crystal; symmetry; case; method; remark; result
calcium-doped wurtzite Zn0.67Mg0.33O (4.17% of cation sites); -; unstressed, disorder represented by a single Zn30Mg16Ca2O48 quasirandom cell; r2SCAN+rVV10; not checked against measurements; "ε11^S (static, ⊥ c) 7.23; low-frequency dielectric constant for E ∥ c, clamped cell 8.37"
reaction Ti(cyclo[CCHCHCHCH])(CH3)2(Cp)* → Ti(CH3)2(Cp)* + cyclo[CCHCHCHCH]* on N/Ti-terminated TiN(100); -; -; optB88-vdW//rev-vdW-DF2; "the same calculation in rev-vdW-DF2 missed its lab check; only an estimate, as no saddle converged"; activation barrier relative to the adsorbed reactant 0.65 eV
α-In2Se3 bilayer whose upper layer (4-fold side up) shifts laterally from BaCcB to CbAaC over an AbBcA lower layer (4-fold side down); -; P = 1 GPa along the layer normal, ABC notation starting at the bottom, uppercase for anion sites; rev-vdW-DF2; "not checked against measurements; a layer's own planes slip at some shifts, so it may keep its form only by symmetry; sensitive to the choice of valence shells"; max. interlayer shear stress 548 MPa
OBO adsorbed on the Ir(111) surface; -; -; r2SCAN+rVV10//rev-vdW-DF2; the same calculation in rev-vdW-DF2 missed its lab check; formation energy E_f with respect to gaseous H2O, BH3 and H2 -2.38 eV
solid Ga(C8H20N3)H2 (C8H20N3 has SMILES CN(C)CC[N-]CCN(C)C); -; molecular crystal, space group Pbcn, 4 formula units per primitive cell; r2SCAN-D4//rev-vdW-DF2; the same calculation in rev-vdW-DF2 missed its lab check on differences between like compounds; "sublimation energy excluding zero-point and thermal contributions 82.2 kJ mol⁻¹; molar enthalpy of sublimation at T = 298 K, taken as the electronic sublimation energy minus 2RT 77.3 kJ mol⁻¹; D4 vdW part of the vibrationless sublimation energy 51.2 kJ mol⁻¹"
fluorinated wurtzite ZnO(10-10) with 11.9 F/nm²; -; reaction Zn* + 2 F* + pyridine(g) → Zn vacancy + ZnF2(py)(g) (py = pyridine) at a top Zn atom (originally bonded to 4 F and 1 O), 1.34 nm² surface cell; r2SCAN+rVV10; "not checked against measurements; the surface is metastable, as it has a lower form"; overall reaction energy per atom removed 1.57 eV
surface reaction SiH4_ads + Br_ads → SiH3_ads + HBr_ads on Si-terminated tetragonal WSi2(112); -; -; r2SCAN+rVV10//rev-vdW-DF2; the same calculation in rev-vdW-DF2 missed its lab check; activation energy relative to the separately adsorbed reactants 1.38 eV
3C-silicon carbide; F-43m, cubic; copper substitutional on carbon (CuC); HSE06; "a further charge may be stable; this method missed its lab check"; max. stable charge state q 3 e
gas-phase reaction InMe2(OH) → InMe(OH) + Me; -; -; PBE0-D3(BJ); -; "r(In-C), leaving ligand, reactant geometry 2.148 angstrom; overall Wiberg-Mayer bond order between the leaving ligand and the rest of the complex 0.84; relaxed bond force constant k_relaxed for the bond that dissociates 192 N/m; net charge on the dissociating ligand in the undissociated reactant from Bader analysis -0.36 e; non-ZPE-corrected dissociation energy to fragments in their unrelaxed geometries 297 kJ mol⁻¹"
gaseous W(OMe)5; -; -; ωB97M-V//PBE0-D3(BJ); -; electronic ground-state spin multiplicity 2
cubic boron phosphide; -; lanthanum substitutional on boron (LaB), charge q = 0, with off-site relaxation of La, n_def = 1×10²⁰ cm⁻³; r2SCAN + T-matrix and Boltzmann transport; "this method missed its lab check; rough, as an atom is too loosely held to be harmonic"; "lattice contribution to thermal conductivity at room temperature including boundary scattering with Lb = 20 nm 24.0 W/(m·K); lattice contribution to thermal conductivity at room temperature including boundary scattering with Lb = 100 nm 47.6 W/(m·K); lattice contribution to thermal conductivity at room temperature including boundary scattering with Lb = 1000 nm 69.8 W/(m·K)"
a shorted capacitor of polar (Pca21) Hf0.5Zr0.5O2 (001) between Si-ended CoSi2(001) electrodes; -; 12 cation planes thick, ordered alloy, fluorite-type CoSi2 strained to fit the film, abrupt single-domain model, polarization counted from cubic fluorite; LDA on r2SCAN+rVV10 geometries; "the same calculation in HSE06 missed its lab check; the electrode is strained by up to 5.1%"; "Schottky barrier for electrons ΦBn (P away from the contact) 1.22 eV; electron injection barrier at the electrode to which the polarization points 1.22 eV; φBp at the interface where P points from the electrode into the film 2.75 eV; p-type Schottky barrier with polarisation pointing towards the interface 2.75 eV"
W-substitutional Mn in freestanding ML 2H-WSe2; -; -; HSE06; "r2SCAN+rVV10 and HSE06 give different structures; such sites, shapes and spins missed their lab check"; "nearest-neighbor Mn–Se distance in charge state -2 2.46 angstrom; Bader partial charge on the Mn atom, cell charge -2 1.09 e"
gas-phase reaction BiH2(OiPr) → BiH2 + OiPr; -; -; PBE0-D3(BJ); -; "r(Bi-O), leaving ligand, reactant geometry 2.062 angstrom; overall Wiberg-Mayer bond order between the leaving ligand and the rest of the complex 0.77; relaxed bond force constant k_relaxed for the bond that dissociates 270 N/m; net charge on the dissociating ligand in the undissociated reactant from Bader analysis -0.59 e; non-ZPE-corrected dissociation energy to fragments in their unrelaxed geometries 248 kJ mol⁻¹"
MoN* → Mo* + N* on Mo(111); -; -; RPBE//rev-vdW-DF2; this method puts whole depositions too far uphill; surface reaction energy ΔE, each adsorbate in its own cell -0.19 eV
bare noncrystalline Al2O3; -; RuO4 adsorbed, 1.11 nm² supercell; transition-state theory on r2SCAN+rVV10; one patch of a glass that a learned potential made; "Arrhenius Ea for molecular desorption at 250 °C 1.53 eV; log₁₀ of the Arrhenius prefactor for desorption of the intact molecule, in s⁻¹, at 250 °C 17.5; log10(k_des/s⁻¹) for molecular desorption at 150 °C -0.7; log10(k_des/s⁻¹) for molecular desorption at 250 °C 2.8; log10(k_des/s⁻¹) for molecular desorption at 350 °C 5.1; log10(k_des/s⁻¹) for molecular desorption at 450 °C 6.8"
Co(0001) with a single adatom; -; reaction CoCl2(CO)* → CoCl2(CO)(g) at the added Co atom (originally bonded to 3 Co), 1.31 nm² surface cell; rev-vdW-DF2//r2SCAN+rVV10; "not checked against measurements; a state may be metastable; another spin state is close in energy"; desorption energy of the volatile etch product 3.61 eV
GaP; F-43m; extrinsic stacking fault on (111); LDA on r2SCAN geometries; not checked against measurements; fault energy per unit area 35.7 mJ/m²
bare Ru(0001) surface; -; "surface Ru atom (bonded to 9 Ru, and to Si of the adsorbate; level with the adsorbate-free surface's top heavy atom) beside reacted SiCl4 (split into Cl3Si (on Ru) and Cl (on Ru)), at a coverage of 0.99/nm²"; RPBE ΔSCF on r2SCAN+rVV10 geometries; "its lab check passed, but had no case like this; other products may be lower"; "ruthenium 3d5/2 electron binding energy below the Fermi level after calibration against a single experimental peak 279.62 eV; EB(Ru 3d5/2) − EB(substrate Ru 3d5/2) -0.37 eV"
adsorbed SiH3F on Ni/Si-terminated NiSi(111); -; -; detailed balance with unit sticking on r2SCAN+rVV10//rev-vdW-DF2; the same calculation in rev-vdW-DF2 missed its lab check on binding energies; "log10(k_des/s⁻¹) at 200 °C 11.8; log10(k_des/s⁻¹) at 300 °C 12.2; log10(k_des/s⁻¹) at 400 °C 12.5"
ε-Cu3Sn; Pmmn, orthorhombic; r2SCAN-optimized geometry with lattice parameters a < c < b; PBEsol; -; mean Fermi velocity vF 10.7 ×10⁵ m/s
H2/m-ZrO2(-111) adsorption system, fluorinated surface with 18.0 fluorine atoms/nm²; -; molecular adsorbate, areal density 0.75 nm⁻²; HSE06-D3//r2SCAN+rVV10; "not checked against measurements; the surface is metastable, as it has a lower form"; adsorption energy, negative when adsorption is favourable -0.11 eV
gaseous SnF2I; -; name: difluoroiodotin; ωB97M-V//ωB97X-D3(BJ); -; "proportion of I 5p character in the vertically ionised molecular orbital 30 %; proportion of Sn 5s character in the vertically ionised molecular orbital 29 %; proportion of Sn 5p character in the vertically ionised molecular orbital 22 %; proportion of F 2p character in the vertically ionised molecular orbital 14 %; rms radius of the orbital vacated by ionization without geometry relaxation 2.1 angstrom"
gas-phase dissociation PtHMe3 → PtHMe2 + CH3; -; -; CCSD(T)//ωB97X-D3(BJ); not checked against measurements; BDE at 0 K 1.88 eV
β-Si3N4(0001) slab carrying 6.0 OH and 6.0 NH surface groups per nm²; -; "reaction O-[C3H9Si]* + HfCl4 → O-HfCl3* + [C3H9Si]Cl at a full inhibitor layer of (dimethylamino)trimethylsilane (bound by SiMe3(NMe2) + H* → SiC3H9* + C2H7N; 2.0 per nm²), less one molecule per cell,, surface cell area 1.50 nm², p = 10 Pa"; transition-state theory on rev-vdW-DF2//r2SCAN+rVV10; "not checked against measurements; the slab has a lower form; with estimated vibrations"; common logarithm of the forward reaction rate coefficient (per second, from the adsorbed state) at 250 °C -19.8
the gas-phase dissociative electron attachment e⁻ + RuHF3 → RuF3⁻ + H; -; -; r2SCAN-D4//ωB97X-D3(BJ); "not checked against measurements; a ground state's spin is unsure"; 0 K thermochemical threshold energy -0.37 eV
Ni; Fm-3m; in shear on (111) along [11-2], other stresses relaxed; PBEsol; -; "d(Ni–Ni) (most elongated Ni–Ni bond, shear strain γ = 14%) 2.618 angstrom; d(Ni–Ni) (most elongated Ni–Ni bond, shear strain γ = 15.8%) 2.641 angstrom; d(Ni–Ni) (most elongated Ni–Ni bond, shear strain γ = 17.5%) 2.666 angstrom"
TiCl4 on the diamond (100) (2×1) reconstructed surface with each dimer atom capped by one H; -; molecular adsorbate, areal density 0.99 nm⁻²; rev-vdW-DF2//r2SCAN+rVV10; "not checked against measurements; the gap nearly closes, so it's sensitive to the cell and method"; adsorption energy, negative when adsorption is favourable -0.33 eV
gas-phase reaction Hf(N(CH3)2)3Cp + SiH3OH → Hf(N(CH3)2)3(OSiH3) + CpH; -; "second reactant: a molecular model of a lone silanol, in its smallest model; surface modeled: silica"; ωB97X-D3(BJ); -; "entropy of the singlet transition state relative to the separated reactants at 298 K and 1 bar -181.0 J/(mol K); zero-point energy correction to the activation enthalpy from separated reactants (singlet pathway) -8.2 kJ mol⁻¹"
bixbyite indium sesquioxide; Ia-3, cubic; zinc substitutional on indium (ZnIn), charge +1, spin 1, on the In site with 6 O at a mean 2.19 Å, about C2 symmetry, nucleus: In with 6 O at 2.13 to 2.29 Å, 4.79 Å from the atom with the most spin, mean of 2 alike; DD-PBE0 on HSE06 geometries; "a lower, rearranged state exists; the isotropic part lacks core polarization"; "¹¹⁵In isotropic hyperfine constant -24.4 MHz; anisotropic ¹¹⁵In hyperfine interaction constant b (A∥ = a + 2b) 0.80 MHz"
loss of Cl⁻ from gaseous CrOCl2⁻ to give CrOCl; -; -; ωB97M-V//ωB97X-D3(BJ); not checked against measurements; dissociation energy (T = 0 K) 3.02 eV
gas-phase dissociative electron attachment e⁻ + SiH2(OtBu) → SiH2 + OtBu⁻; -; -; r2SCAN-D4//ωB97X-D3(BJ); not checked against measurements; 0 K thermochemical threshold energy 2.20 eV